Task: estimate the r2SCAN result for Zn6NiSr2 [P-3m1].
Answer: zz component of the Sr electric-field-gradient tensor in its principal axis system 0.89 ×10²¹ V/m², Sr-site field-gradient asymmetry parameter 0.00, magnitude of the Sr quadrupole coupling constant 6.57 MHz, Sr NQR frequency ν_NQR (highest line) 1.10 MHz, zz component of the Ni electric-field-gradient tensor in its principal axis system 0.84 ×10²¹ V/m² and Ni-site field-gradient asymmetry parameter 0.00

Task: estimate the r2SCAN+rVV10 result for MgN2Cl2 [C2/m].
Answer: electron effective mass parallel to the layers 1.7 m0, electron density-of-states effective mass 5.3 m0, CB effective density of states at 300 K 3.1e+20 cm^-3, energy distance from the lowest conduction band to the next 0.67 eV, hole eff. mass 4.7 m0 and in-plane hole effective mass m*_h,∥ 3.2 m0

Q: What does r2SCAN give for InNi2Sm2 [Cmmm]?
A: The magnitude of the In quadrupole coupling constant is 199 MHz and the In NQR frequency ν_NQR (highest line) is 32.9 MHz.

Q: What does r2SCAN+rVV10 give for Sn2Al2Se5 [C2/m]?
A: The computed a_V (lowest direct gap) is 2.30 eV and the bulk modulus −V(∂P/∂V) is 27.9 GPa.

Task: estimate the r2SCAN result for PdW2Ta3 [P4/mmm].
Answer: E_form -0.12 eV/atom

Task: estimate the r2SCAN result for Y3Ni4 [Immm] (remark: metallic, and in good metals electrons carry most of the heat).
Answer: ratio of bulk to shear moduli (K/G) 3.01, v_l 4.55 km/s, transverse sound velocity 2.18 km/s, average sound velocity 2.46 km/s, Debye temperature 275 K and theoretical minimum κ_L 0.70 W m-1 K-1

Task: estimate the r2SCAN+U result for BaCr2P4O14 [P-1].
Answer: Néel transition temperature 7.9 K, magnetic transition temperature (MFA) 12 K, Weiss temperature 3.5 K, bandwidth of the spin-wave dispersion 3.1 meV, maximum magnon velocity v_max 0.71 km/s and minimum spin-wave velocity 0.34 km/s

Q: What does r2SCAN give for Ta5ScC6 [C2/m]?
A: The shortest Ta–C distance is 2.22 Å and the shortest Sc–C distance is 2.25 Å.